Calculations on an isolated system of one neutral vanadium atom and one neutral rhenium atom (lowest potential curve found, separated-atom asymptote set to zero) with scalar-relativistic ωB97M-V (remark: not checked against measurements) yield an interatomic potential energy U(r) at r = 0.7 Å of 663.3 eV, an interatomic potential energy U(r) at r = 0.8 Å of 372.1 eV and an interatomic potential energy U(r) at r = 0.9 Å of 212.8 eV.
With ωB97M-V/SMD//B3LYP-D4, we obtain for the breaking of the Ge-O bond in a cluster model of SiGe oxide, Ge(OH)3-OSiH3, on reaction with HCl in the aqueous phase (associative mechanism, 3 additional explicit waters, preformed etchant complex at 1 mol/L) (remark: this method missed its lab check; the change with temperature is unreliable) a Gibbs energy of activation at 80 °C taken as the largest increase from the reactants or any preceding minimum of 40.3 kJ/mol and a log10 of the reaction rate per bond in 1/s from the Eyring equation at 80 °C with the preassociated etchant complex at 1 M of 6.9.
Calculations on the band of the antisymmetric C-H stretch of CH3 bonded to N (the lower in wavenumber of 2 such; 3 modes per cell) at the reacting site before the step O-H* + O-Hf(NEtMe)3* → (O)2Hf(NEtMe)2* + HNEtMe (earlier: Hf(NEtMe)4 binds at O-H and loses NEtMe as HNEtMe) on a-SiO2 (4.1 OH/nm²) (1.5 nm² supercell) with r2SCAN+rVV10 (remark: such values missed their lab check in r2SCAN+rVV10; one small patch, and a learned potential made the glass) yield a harmonic freq. (intensity-weighted avg.) of 3004 cm^-1, an anharmonicity-corrected wavenumber (Morse model) of 2870 cm^-1 and a harmonic frequency with H replaced by D of 2225 cm^-1.
Calculations on the gas-phase reaction AlH2(dmap) → AlH2(CH3N(CH2)CH3) + CH3CHO (dmap: 1-dimethylamino-2-propoxide) with transition-state theory on PBE0-D3(BJ) with Lindemann falloff (remark: the same calculation in ωB97M-V missed its lab check on main-group rates; the saddle lies below the separated products) yield a log10(k/s⁻¹) at 300 °C and 100 Pa N2 of -8.2.
With r2SCAN meta-GGA, we obtain for a Zn atom (bonded to 3 O; 2.55 Å from the defect) at interstitial H (charge -1; as a hydroxyl; nearest metals Ga at 2.4 Å, Zn at 2.5 Å, In at 2.6 Å, Zn at 2.7 Å and Ga at 3.1 Å) in amorphous mixed oxide of indium, gallium and zinc in the atomic proportions 2:1:1 (remark: not checked against measurements; a learned potential made the glass; metals trap two of the electrons, and in HSE06 such forms are almost never as stable as charge +1; includes a lasting rearrangement of the glass; without the cell's charged background, about 0.2 eV higher per unit of positive charge; with the core hole its sign may differ) an initial-state Zn 1s core-level shift (CLS) from the mean Zn binding energy in the defect-free film of 1.10 eV and an initial-state Zn 1s core-level binding energy shift relative to the same atom in the defect-free structure of 0.68 eV.
Calculations on gaseous Ta(NMe2)3 with PBE0-D3(BJ) yield a dipole moment of the molecule, μ of 0.00 D, an ε_HOMO of -3.54 eV, a theoretical E_LUMO − E_HOMO of 3.23 eV, a ZPE of 643.3 kJ/mol, a S°_298 of 520 J/(mol K) and a harmonic wavenumber of the strongest infrared band of 2988 cm^-1.
With ωB97M-V/SMD//B3LYP-D4, we obtain for aqueous-phase Si–N bond cleavage by H2O, aided by F⁻, in the SiN_x model cluster SiF3-N(SiH3)2 (with 3 extra explicit water molecules and 1 M etchant, via an associative route) (remark: this method missed its lab check; in ωB97M-V/SMD it lies below a neighboring minimum, so is no barrier from that side) a G(TS3, 2 H transfers) − ΣG(isolated reactants) at 25 °C of 14.8 kJ/mol, a G_rel (TS5, H transfer, 25 °C, zero at separated reactants) of 6.3 kJ/mol and a Gibbs energy ΔG of transition state 6 (silicon–nitrogen bond cleavage) at 25 °C referenced to the reactants at infinite separation of 1.9 kJ/mol.
Calculations on intermetallic Ta2Be [I4/mcm] with LAK (remark: not checked against measurements) yield a ρ₀λ product along a (constant mean free path approximation) of 15.1 ×10⁻¹⁶ Ω m², a resistivity–mean free path product for transport along c, constant-λ approximation of 10.3 ×10⁻¹⁶ Ω m² and a directionally averaged resistivity–mean free path product, constant-λ approximation of 13.1 ×10⁻¹⁶ Ω m².
Calculations on an O atom (bonded to 3 In and 1 Zn; 3.96 Å from the defect) at an O vacancy holding one H (charge +1; as H on metal; the missing O was bonded to 3 In; nearest metals In at 2.1 Å, In at 2.3 Å, In at 2.4 Å, In at 2.9 Å and Zn at 3.2 Å) in amorphous mixed oxide of indium, gallium and zinc in the atomic proportions 10:1:1 with LAK on r2SCAN geometries (remark: such values missed their lab check; a learned potential made the glass) yield an oxygen-17 quadrupolar coupling C_Q of 2.30 MHz.
With r2SCAN meta-GGA, we obtain for a Zn atom (bonded to 4 O; 3.66 Å from the defect) at interstitial H (charge -1; as a hydroxyl; nearest metals Zn at 2.4 Å, In at 2.6 Å, In at 3.0 Å, Ga at 3.2 Å and Ga at 3.2 Å) in amorphous InGaZnO4 with a low mass density of 5.24 g cm⁻³ (remark: not checked against measurements; a learned potential made the glass; metals trap two of the electrons, and in HSE06 such forms are almost never as stable as charge +1; includes a lasting rearrangement of the glass; without the cell's charged background, about 0.2 eV higher per unit of positive charge; with the core hole its sign may differ) an initial-state Zn 1s core-level shift (CLS) from the mean Zn binding energy in the defect-free film of 0.15 eV and an initial-state Zn 1s core-level binding energy shift relative to the same atom in the defect-free structure of 0.08 eV.
Calculations on self-trapped holes (a peroxide at charge +2) in amorphous In-Ga oxide (In:Ga = 1:2) (on atoms within a few Å of an O site at the top of the valence band, originally bonded to In at 2.02 Å, In at 2.08 Å, In at 2.12 Å) with DD-PBE0 (remark: a learned potential made the glass; not checked against measurements, and a related check on crystals missed; a single hole may be bound too weakly; one site in one model) yield a correlation energy U of -1.02 eV.
Calculations on the Al–H complex (Al_Hf–H_i) in monoclinic HfO2 (net spin moment: 1 μB for charge -1, 0 μB for charge -2, metastable defect configuration for charge -2) with HISS (remark: one charge is never the lowest (negative U); depends on the cell's size; this method missed its lab check) yield a (−/2−) defect level above the top of the valence band of 6.57 eV and a (−/2−) defect level below the bottom of the conduction band of 0.01 eV.